Calculated properties

Sn₂Y₆TeSe₃ (#12) by r²SCAN+rVV10 → bulk modulus 69 GPa
PtTa₂Ti (#40) by r2SCAN meta-GGA → bulk modulus 221 GPa
Bi₂Au₉La (#166) by r2SCAN meta-GGA → bulk modulus 112 GPa
MgH4C4O6 (I222) by r2SCAN meta-GGA → bulk modulus 49 GPa